Simulation summary

LaY5Al2O12 (Cm, no. 8), +3.38% [001]/[010] shear strain; PET-MAD-S 1.6 (machine-learned potential); energy relative to the unstrained cell 2.698 meV/atom; shear stress 1.892 GPa
Hg2SSe (P3m1, no. 156), -0.75% (0001) biaxial strain; DFT (PBE); energy relative to the unstrained cell 0.999 meV/atom; mean in-plane stress, positive in tension -0.600 GPa
monoclinic Cu6Sn5, -1% (001) biaxial strain; PET-MAD-S 1.6 (machine-learned potential); energy relative to the unstrained cell 1.640 meV/atom; mean in-plane stress, positive in tension -1.510 GPa
CdAl2HfO6 (P-3m1, no. 164), +3% (0001) biaxial strain; PET-MAD-S 1.6 (machine-learned potential); energy relative to the unstrained cell 14.78 meV/atom; mean in-plane stress, positive in tension 6.765 GPa
TaNbC2 (P-6m2, no. 187), uniaxial [11-20] strain of +1%; DFT (PBE) (remark: doubtful); energy relative to the unstrained cell -0.504 meV/atom
Mg4SnSiO8 (P3m1, no. 156), uniaxial [0001] strain of +0.5%; MACE-MPA-0 (machine-learned potential); energy relative to the unstrained cell 0.222 meV/atom; uniaxial stress, positive in tension 1.217 GPa
CrOCl, free-standing 2D crystal, +0.8% in-plane biaxial strain; PET-OMat-S (machine-learned potential); energy relative to the unstrained cell 1.406 meV/atom; mean in-plane stress, positive in tension 1.296 N/m
Cd3Hg2S3Se2 (R3m, no. 160), -0.5% (0001) biaxial strain; PET-MAD-S 1.6+D3(BJ) (machine-learned potential); energy relative to the unstrained cell 0.321 meV/atom; mean in-plane stress, positive in tension -0.401 GPa
Ti2W5 (Fmmm, no. 69), uniaxial [100] strain of +2%; EAM (force field); energy relative to the unstrained cell 5.644 meV/atom; uniaxial stress, positive in tension 5.472 GPa
Fe (Im-3m, no. 229), +0.8% (001) biaxial strain; MACE-MPA-0 (machine-learned potential); energy relative to the unstrained cell 1.320 meV/atom; mean in-plane stress, positive in tension 2.214 GPa
K2PbSnO3 (C2, no. 5), +1% (001) biaxial strain; PBE+D3(BJ); energy relative to the unstrained cell 0.645 meV/atom; mean in-plane stress, positive in tension 0.480 GPa
GaAlNP (Pmm2, no. 25), +0.5% (001) biaxial strain; DFT (PBE); energy relative to the unstrained cell 0.372 meV/atom; mean in-plane stress, positive in tension 0.833 GPa